First-principles data

According to r2SCAN+rVV10, Mo substituting for W in TiW2CN2 in P-6m2 (1 in 8) has a DOS within ~0.4 eV of E<sub>F</sub> of 0.233 states/eV per atom.